Calculated properties

[HSE06-D3(BJ)] α-cristobalite SiO2(101) slab bearing 4.9 single silanols (≡Si-OH) per square nanometer of surface, band of the Si-O stretch of O bonded to Hf and Si (mixed with the Hf-O stretch of O bonded to Hf and Si; one mode per cell) at the reacting site after the step O-H* + HfI4 → O-HfI3* + HI, 1.6 nm² cell (remark: not checked against measurements; the product may have lower forms): surface-normal component of the infrared intensity per cell = 470 km/mol
[HSE06 ΔSCF on r²SCAN+rVV10 geometries] bare diamond(100), with symmetric dimers (2×1), C atom (bonded to 2 O and C, and to C of the surface) of intact adsorbed acetic acid, coverage 0.99 per nm² (remark: a lower magnetic state wasn't used; at best metastable, as a reacted form is lower): EB(C 1s) (adsorbate-free surface E_vac = 0, calibrated to one experimental line) = 293.13 eV, binding energy offset of the carbon 1s photoemission peak from the substrate's own peak = 2.13 eV
[TASK on r²SCAN geometries] crystalline InAlP2 (P-4m2) with 6.8×10²⁰ cm⁻³ of C impurities at 6.25% Al-site occupancy, ordered alloy, periodic array of neutral dopants, at the undoped r2SCAN lattice, site symmetry m, no spin-orbit coupling (remark: not checked against measurements; another form is close in energy, and other methods may prefer it; other states lie between the host-like edges; the band edge that is followed isn't the host's outermost in this method): calculated bandgap shift upon doping, measured between the host-like band edges = 0.012 eV
[r²SCAN+rVV10] Ir(110)/HfO2(100)/Ir(110) heterostructure in short circuit with HfO2 in the P42/nmc phase, 8 cation planes thick, clamped to the polar phase's lattice, pseudocubic indices, fourfold axis in the plane along the polar phase's long axis, fcc Ir strained to fit the film, abrupt single-domain model, at the wider of its two interfaces (remark: not checked against measurements; the film reconstructed here): interfacial separation (outermost film cations to first electrode plane) = 2.71 Å, buckling of the first electrode layer = 0.31 Å, net Bader charge on the half of the electrode adjacent to the interface = -0.04 e/nm², average Bader charge per O atom in the film's outermost O layer = -1.18 e, greatest out-of-plane protrusion of the film's O atoms past its interfacial cation layer = 1.01 Å
[HSE06 hybrid DFT] fluorite calcium difluoride, Bi(Ca) (remark: spin-orbit coupling matters here, and is left out; the host's gap may be too narrow): transition level ε(+1/-1) measured from the VBM = 7.11 eV, transition level ε(+1/-1) measured down from the CBM = 2.33 eV, transition level ε(-1/-2) measured from the VBM = 7.53 eV, transition level ε(-1/-2) measured down from the CBM = 1.92 eV, transition level ε(-2/-3) measured from the VBM = 8.10 eV, transition level ε(-2/-3) measured down from the CBM = 1.34 eV
[r2SCAN meta-GGA] amorphous In2O3 (a-In2O3), In atom (neighbours O at 2.09, 2.13, 2.15, 2.28, 2.31 and 2.35 Å; nearest metal In at 3.16 Å; 2.55 Å from the defect) at interstitial H (charge +1; as a hydroxyl; nearest metals In at 2.6 Å, In at 2.6 Å, In at 2.6 Å, In at 2.7 Å and In at 2.8 Å) (remark: such values missed their lab check, which had only other elements; a learned potential made the glass): QCC C_Q for In-115 = -183 MHz, quadrupolar asymmetry parameter ηQ = 0.82
[r²SCAN ΔSCF] amorphous InGaZnO4 (cooled at 3 K/ps), random atom, defect-free (remark: not checked against measurements; a learned potential made the glass): highest Zn 2p core-level shift among 16 sites, relative to the mean Zn 2p binding energy of the defect-free film = 0.38 eV, 1σ of the Zn 2p CLS (N = 16 sites) = 0.30 eV, mean Zn 2p binding energy of the 12 sites bound to 4 O minus that of all Zn atoms in the defect-free film = 0.08 eV
[r²SCAN+rVV10//rev-vdW-DF2] elementary step *Hf(N(CH3)2) + *H → *Hf + *HN(CH3)2 on the Hf/N termination of HfN(100) (remark: the same calculation in rev-vdW-DF2 missed its lab check; the saddle is only one stage's, and another may be higher; DFT didn't follow the whole path): E_act vs. separately adsorbed reactants = 2.16 eV
[RPBE//rev-vdW-DF2] the reaction Co(CO)3(NO)(g) + Si2Cl6(g) + 4 H2(g) → CoSi2(s) + 3 CO(g) + 1/2 N2(g) + 6 HCl(g) + H2O(g) (remark: this method missed its lab check, putting depositions too far uphill): reaction energy from total electronic energies = 2.99 eV, ΔG_rxn (200 °C, each gas at 1 bar) = -0.17 eV, ΔG_rxn (300 °C, each gas at 1 bar) = -0.82 eV, ΔG_rxn (400 °C, each gas at 1 bar) = -1.45 eV
[DD-PBE0] F_O in amorphous In-Zn oxide (In:Zn = 5:1), at an O site originally bonded to In at 2.04 Å, In at 2.06 Å, In at 2.08 Å, Fermi level at the conduction band minimum, against ½F2 and ½O2 (remark: a learned potential made the glass; not checked against measurements; one site in one model; it settled at another place or with other bonds): energy of formation for charge state +1 = -1.69 eV
[r²SCAN on HSE06 geometries] magnesium monoxide, Fe(Mg), charge +2, spin 2, about D4h symmetry, nucleus: Fe with 6 O at 1.90 to 2.09 Å, part of the defect and with the most spin: Voronoi spin population of the atom = 3.447 electrons
[rev-vdW-DF2] the reaction CHCHCCHCCH* → CHCHCCHCC* + H* on Ir(100) (remark: this method missed its lab check): activation energy from the adsorbed reactant = 0.94 eV